Calculated properties

r2SCAN run on scandium gallium aluminum oxide ScGaAl2O6 in R3, no. 146 (remark: doubtful: it includes the strain energy of another functional's geometry) finished: formation energy referenced to the R3c phases of ScAlO3 and GaAlO3 = 14.71 meV atom⁻¹